{"formula": "P63/m Si3N4(11-20) on F-43m TiPtGe(110)", "xc": "r2SCAN+rVV10", "work of separation W_sep [J/m²]": 2.39, "minimum interfacial distance [Å]": 2.00, "interfacial dipole [eV]": 2.83}
{"formula": "cubic LiBr (110)/monoclinic As₂S₃ (010) stack", "xc": "r2SCAN+rVV10", "work of separation W_sep [J/m²]": 0.20, "minimum interfacial distance [Å]": 2.93, "interfacial dipole [eV]": 0.23}